Computed values

According to rev-vdW-DF2, the band of the Si-O stretch of O bonded to Hf and Si (one mode per cell) at the reacting site after the step O-H* + HfCp2Me2 → O-Hf(C5H5)2Me* + CH4 on α-cristobalite SiO₂(101) slab bearing 4.9 single silanols (≡Si-OH) per square nanometer of surface (1.6 nm² cell) (remark: the product may have lower forms) has an average bond length for the stretching mode of 1.612 angstrom.
At the GGA-PBEsol level, the band of the Mo-O stretch of O bonded to Mo (the lower in wavenumber of 2 such; one mode per cell) at the reacting site after the step O-H* + MoOCl4 → O-MoOCl3* + HCl on OH-covered monoclinic HfO₂(-111) (2.3 terminal OH nm⁻², 2.3 bridging OH nm⁻²) (1.3 nm² cell) (remark: other bonds also changed, which the equation doesn't show; the product may have lower forms) shows an average bond length for the stretching mode of 1.720 angstrom.